- 180° polarization domain wall on the (010) plane of orthorhombic HfO2 (space group No. 29, Pca2_1), under a biaxial strain of +2% in the two directions perpendicular to the polar axis, with the tetragonal pattern kept and the polar layers in register: LDA on r2SCAN+rVV10 geometries (remark: not checked against measurements; may be far too low, as this method favours a form midway through the step) wall-migration barrier for the entire wall advancing one step, each O staying in its own cation tetrahedron 142.7 mJ/m²